First-principles data

Calculations on a (100) slab of tetragonal Heusler FeRh<sub>2</sub>Sn (8.2 Å film) with SOGGA yield a magnetization M of 1.0 μB/atom. Calculations on the (110) surface of NiBiO4 (space group I41md) (9.5 Å film) with PBEsol yield a magnetization M of 0.2 μB/atom. With HLE17, we obtain for a (0001) film of Pt2Au (about 14 Å thick ({111} on the underlying cubic axes), with Ni for the outermost Pt) a magnetization M of 0.2 μB/atom. With HSE12s, we obtain for a (111) film of potassium vanadium bromide K<sub>2</sub>VBr<sub>6</sub> (about 12 Å thick (on the ordered crystal's own axes), with Cs for the outermost K) a magnetization M of 0.1 μB/atom. With PBEsol, we obtain for a (110) slab of Mo-Mn-Fe-Ga compound MoMnFeGa (space group #216) (8.2 Å film) a magnetization M of 0.5 μB/atom. With r2SCAN, we obtain for a (10-10) slab of Ti-Co compound TiCo<sub>3</sub> (space group #194) (10.9 Å film) (remark: doubtful) a magnetization M of 0.8 μB/atom. Calculations on a (100) slab of Fe-Ir compound Fe<sub>2</sub>Ir (space group #12) (4.2 Å film) with HSE06 yield a magnetization M of 2.6 μB/atom. Calculations on Sc4TiMnNi6 (space group P-3m1) with PBEsol yield a magnetization M of 0.3 μB/atom.